{"compound": "the gas-phase ligand exchange AlH(CH3)2 + SiF4 → AlH(CH3)F + SiF3CH3", "method": "PW6B95-D3(BJ)//ωB97X-D3(BJ)", "remark": "not checked against measurements", "reaction enthalpy at 298 K [kJ/mol]": -69.4}
{"compound": "amorphous indium germanium oxide (In:Ge = 5:1 in atomic ratio) with interstitial hydrogen", "method": "HSE06 (relaxed in HSE06) + transition-state theory with r2SCAN prefactors", "remark": "a learned potential made the glass; the activation energy is too high, to judge by measurements on In-Ga-Zn oxides", "standard deviation over samples of the activation energy of the defect's diffusivity (charge +1, 100 to 400 °C) [eV]": 0.20}
{"compound": "reaction Mo(PhEt)2* → Mo(cyclo[C(CHCH3)CHCHCHCHCH])(PhEt)* + H* on Mo(321) precovered with 5.4 CO per nm²", "system": "1.67 nm² cell, PhEt: ethylbenzene", "method": "harmonic transition-state theory on r2SCAN+rVV10//rev-vdW-DF2", "remark": "the same calculation in rev-vdW-DF2 missed its lab check on clean surfaces' barriers; an adsorbate's ring lies on the surface, and has nearly left its metal; the barrier may be too low, as DFT didn't follow the whole path; may be too fast, as any rise to the separated fragments isn't counted", "log10 of the forward rate constant in s⁻¹ (200 °C)": 4.8, "log10 of the forward rate constant in s⁻¹ (300 °C)": 6.1, "log10 of the forward rate constant in s⁻¹ (400 °C)": 6.9}
{"compound": "amorphous In-Ga-Zn oxide (In:Ga:Zn = 1:2:1)", "system": "O atom (bonded to 2 Ga and 1 Zn; 3.81 Å from the defect) at an O vacancy (charge +2; the missing O was bonded to 1 In, 2 Ga and 1 Zn; nearest metals In at 2.2 Å, Ga at 2.3 Å, Ga at 2.3 Å, Zn at 2.4 Å and Ga at 3.2 Å)", "method": "LAK on r2SCAN geometries", "remark": "such values missed their lab check; a learned potential made the glass; includes a lasting rearrangement of the glass", "quadrupole coupling C_Q of ¹⁷O [MHz]": 5.17}
{"compound": "anosovite-type Ta3N5", "system": "Pt_{i} center", "method": "r2SCAN with HSE06 band edges", "remark": "a lower state may be missing; such peaks were too low in GaN", "emission peak if radiative (hole capture at charge 0) [eV]": 0.61}
{"compound": "NbC", "space_group": "Fm-3m, #225", "system": "Ag diffusion via vacancies, at a Nb lattice site with a paired Nb vacancy, rich limits bounded by the pure elements or by spontaneously forming vacancies, no competing compounds included", "method": "optB86b-vdW on r2SCAN geometries", "remark": "the same calculation in r2SCAN missed its lab check; an upper bound; diffusion in real samples may be far faster", "activation energy of diffusion with equilibrium vacancies (Nb-rich) [eV]": 6.81, "activation energy of diffusion with equilibrium vacancies (C-rich) [eV]": 6.69}
{"compound": "amorphous In-Ga-Zn-O (In:Ga:Zn = 3:1:2)", "system": "In atom (neighbours O at 2.06, 2.06, 2.11, 2.22 and 2.25 Å; nearest metal Zn at 3.11 Å; 2.53 Å from the defect) at interstitial H (charge +1; as a hydroxyl; nearest metals Zn at 2.5 Å, In at 2.5 Å, In at 2.8 Å, In at 2.9 Å and Ga at 2.9 Å)", "method": "LAK ΔSCF on r2SCAN geometries", "remark": "not checked against measurements; a learned potential made the glass; without the cell's charged background, about 0.2 eV higher per unit of positive charge", "core-level In 3d binding-energy shift (relative to its element's mean in the defect-free film) [eV]": 0.61}
{"compound": "IrCl(CO)3 adsorbed on the mixed aluminum/iridium-terminated (110) face of IrAl already covered with 2.0 CH3CH(CH2)CH3 species per square nanometer", "system": "surface cell area 1.02 nm²", "method": "rev-vdW-DF2", "remark": "a bond is so stretched that an adsorbate may be little more than its pieces; an adsorbed state may be short-lived; it may split as it lands", "longest C-O bond length within the adsorbate [Å]": 1.20}